DFT results

Zr5NiPb3 [P6_3/mcm, No. 193] by r²SCAN => per-atom electron population of the occupied Zr(4d) states 3.1, occupied Zr 4d band centre relative to EF -1.65 eV, per-atom electron population of the occupied Ni(3d) states 8.8, occupied Ni 3d band centre relative to EF -2.27 eV, per-atom electron population of the occupied Pb(6s) states 1.5, occupied Pb 6s band centre relative to EF -9.13 eV